Computed values

Calculations on GeV$_2$Se$_5$ (P2$_1$/m) with r2SCAN+rVV10 yield an energy of formation of -0.7 eV per atom.
With r2SCAN+U, we obtain for NbNi$_3$O$_6$ (R3) an energy of formation of -1.7 eV per atom.
With DFT-r2SCAN, we obtain for MgPtSn2 (P3m1) an energy of formation of -0.5 eV per atom.
Calculations on CrMg$_5$As$_4$ (P2$_1$/c) with r2SCAN+rVV10 yield an energy of formation of -0.6 eV per atom.